Simulation summary

Formula & Symmetry & Theory & Refractive index n (λ → ∞) & Optical permittivity ε$_{opt}$ & n(589 nm) & Optical anisotropy Δn in the long-wavelength limit & Birefringence at 589 nm & Direct absorption onset at α = 1 μm⁻¹ [eV] \\
\hline
TlPdInCl6 & P312 & r2SCAN+rVV10 shifted to the HSE06 gap & 1.93 & 3.74 & 2.03 & 0.010 & 0.036 & 2.48 \\
CaGe$_{2}$NbO$_{7}$ & #5 & r2SCAN shifted to the HSE06 gap & 1.91 & 3.65 & 2.18 & 0.040 & 0.302 & 2.21 \\